Computed values

compound & symmetry & case & method & remark & result \\
\hline
boron carbide (B4C) & Cm & silver in an interstitial position & HSE06 & a lower state may be missing; a charge may not be stable; the guest may have taken a host atom's site; this method missed its lab check on levels & ZPL energy for hole capture by the -2 charge state 3.20 eV; relaxation energy for hole capture in charge state -2 1.17 eV; photoluminescence peak energy for radiative recombination of a valence-band hole with the defect in charge state -2 2.03 eV; FWHM at 300 K of the luminescence from hole capture by a centre of charge -2 0.61 eV \\
ordered AlSb0.5As0.5 & P-4m2 & tantalum in an interstitial position, alloy with ordered site occupancies & DD-RSH-CAM & a lower state may be missing; this method missed its lab check on levels & ZPL energy for hole capture by the +1 charge state 0.79 eV; relaxation energy for hole capture in charge state +1 0.14 eV; average vibrational quantum for hole capture by a center of charge +1 35 meV; lower bound to the Huang-Rhys S factor for hole capture at a centre in charge state +1 4.1; classical barrier ΔE_b for non-radiative hole capture in the +1 charge state 0.74 eV; photoluminescence peak energy for radiative recombination of a valence-band hole with the defect in charge state +1 0.65 eV \\
B-Nb2O5 & C2/c & Br on O's site, on the 4e site with 2 Nb neighbours at a mean 1.93 Å & r2SCAN with HSE06 band edges & this method missed its lab check on levels & ZPL position for electron capture by a center of charge +2 3.14 eV; lattice reorganization energy λ (e⁻ capture, initial q = +2) 0.78 eV; mean phonon energy ħω for electron capture at q = +2 54 meV; lower-bound Huang-Rhys factor for capture of an electron by the defect with charge +2 14.4; classical CC-diagram barrier to nonradiative electron trapping by a defect of charge +2 1.78 eV; FWHM at 300 K of the luminescence from electron capture by a centre of charge +2 0.55 eV \\
bromellite (beryllium oxide) & - & beryllium-site erbium & r2SCAN with HSE06 band edges & the carriers may be the host's own; this method missed its lab check on levels & ZPL energy for hole capture by the 0 charge state 8.03 eV; relaxation energy for hole capture in charge state 0 1.24 eV; average vibrational quantum for hole capture by a center of charge 0 101 meV; lower bound to the Huang-Rhys S factor for hole capture at a centre in charge state 0 12.2; classical barrier ΔE_b for non-radiative hole capture in the 0 charge state 9.33 eV; FWHM at 300 K of the luminescence from hole capture by a centre of charge 0 0.85 eV \\
lead zirconate (PbZrO3) & Pbam & platinum in an interstitial position & r2SCAN with HSE06 band edges & a lower state may be missing & ZPL energy for hole capture by the +1 charge state 2.24 eV; relaxation energy for hole capture in charge state +1 1.29 eV; FWHM at 300 K of the luminescence from hole capture by a centre of charge +1 0.63 eV \\
luzonite Ga0.75Al0.25As & P-43m & aluminum-site chromium, alloy with ordered site occupancies & r2SCAN with HSE06 band edges & this method missed its lab check on levels & ZPL energy for hole capture by the -1 charge state 0.96 eV; relaxation energy for hole capture in charge state -1 0.14 eV; average vibrational quantum for hole capture by a center of charge -1 21 meV; lower bound to the Huang-Rhys S factor for hole capture at a centre in charge state -1 6.7; classical barrier ΔE_b for non-radiative hole capture in the -1 charge state 1.21 eV; FWHM at 300 K of the luminescence from hole capture by a centre of charge -1 0.21 eV \\
ordered Hf0.5Zr0.5O2 & Cmmm & manganese in an interstitial position & DD-RSH-CAM & a lower state may be missing; this method missed its lab check on levels & ZPL position for electron capture by a center of charge +3 3.49 eV; lattice reorganization energy λ (e⁻ capture, initial q = +3) 1.63 eV; mean phonon energy ħω for electron capture at q = +3 81 meV; lower-bound Huang-Rhys factor for capture of an electron by the defect with charge +3 20.1; classical CC-diagram barrier to nonradiative electron trapping by a defect of charge +3 0.53 eV; free-to-bound emission peak (radiative electron capture, initial q = +3) 1.86 eV \\
ordered ZnSe0.25S0.75 & P-43m & silicon in an interstitial position, alloy with ordered site occupancies & r2SCAN with HSE06 band edges & a lower state may be missing; a charge may not be stable & ZPL position for electron capture by a center of charge +1 1.53 eV; lattice reorganization energy λ (e⁻ capture, initial q = +1) 0.46 eV; mean phonon energy ħω for electron capture at q = +1 39 meV; lower-bound Huang-Rhys factor for capture of an electron by the defect with charge +1 11.7; classical CC-diagram barrier to nonradiative electron trapping by a defect of charge +1 0.63 eV; FWHM at 300 K of the luminescence from electron capture by a centre of charge +1 0.40 eV \\